Computed values

Within HISS, ZnFeSb (space group P4/nmm) (on the lattice of CuFeSb) is found to have a net magnetic moment of 1.01 μB/atom.
Within HSE06, CoNi3Ag2 (space group P2/m, monoclinic) (in the CoNi3Cu2 lattice) is found to have a net magnetic moment of 0.71 μB/atom.
Y3MoO6 (space group R-3, rhombohedral) was studied in PBEsol+SOC, where its net magnetic moment equals 0.00 μB/atom.
Within LDA, FePdCu2 (space group P4mm, tetragonal) is found to have a net magnetic moment of 0.74 μB/atom.
NiO (space group R-3m, rhombohedral) (ε_[1-100] = -1%, uniaxial) was studied in PBEsol, where its net magnetic moment equals 0.00 μB/atom.
Within LDA, MnCo3Ni (space group Cm, monoclinic) (remark: doubtful) is found to have a net magnetic moment of 0.42 μB/atom.
Within HSE06, Tl2MnSnTe4 (space group I-42m) is found to have a net magnetic moment of 0.00 μB/atom.
Ti3Zn2Ge (space group P4/mmm, tetragonal) was studied in LAK, where its net magnetic moment equals 0.47 μB/atom.